With r2SCAN, we obtain for Mo5Ru3Ni2 (space group Cm) (at 2.5 GPa) a longest distance from Ni to its first shell of neighbours of 2.925 Å and a change in volume of -0.904 %.

Calculations on Y2NiPdAs2 (space group Pmc21) (+0.8% uniaxial strain along [010]) with r2SCAN yield a longest distance from Ni to its first shell of neighbours of 2.335 Å and a mean transverse strain of -0.323 %.